compound	space group	method	remark	result
Mg3WO6	Pa-3	DFT (r2SCAN)	-	energy separation ΔE to the next valence band 0.00 eV
ordered Cs0.8Rb0.2Cl	Immm	r²SCAN+rVV10	-	mean atomic volume 40 Å^3/atom
NaCe3GeS7	P63	DFT (r2SCAN)	-	band-gap shift per unit pressure -18.2 meV/GPa; theoretical derivative of the band gap with respect to ln V 1.15 eV; theoretical rate of change of the minimum vertical gap with the natural logarithm of volume 1.16 eV; d ln μ/d ln V of the magnetic moment μ 0.10; bulk modulus 63.2 GPa
Sr2Sn2As2P	C2/m	r²SCAN+rVV10	-	Bader volume averaged over Sr sites 20.4 Å3; Bader volume averaged over Sn sites 27.2 Å3; Bader volume averaged over As sites 36.9 Å3; Bader volume averaged over P sites 33.2 Å3
C10H8O3	P-1	r²SCAN+rVV10	-	band-gap shift per unit pressure -154 meV/GPa; theoretical derivative of the band gap with respect to ln V 2.10 eV; theoretical rate of change of the minimum vertical gap with the natural logarithm of volume 1.57 eV; bulk modulus 13.6 GPa
Sc3Co2Ni	P4/mmm	DFT (r2SCAN)	-	K0 106 GPa
Mg5Zn2	C2/c	DFT (r2SCAN)	elastically unstable	C44 19.3 GPa; C55 27.3 GPa; C66 6.4 GPa; C15 5.0 GPa; C25 -3.4 GPa; C35 2.0 GPa
MgAu3Al2	P4/mmm	DFT (r2SCAN)	-	plasma frequency 8.05 eV; square root of the mean-square Fermi velocity 12.6 ×10⁵ m/s; bulk resistivity × electron mean free path 9.93 ×10⁻¹⁶ Ω m²; ħω_p,min 7.50 eV; maximum plasma energy ħω_p 8.32 eV; resistivity × MFP along the best axis 9.39 ×10⁻¹⁶ Ω m²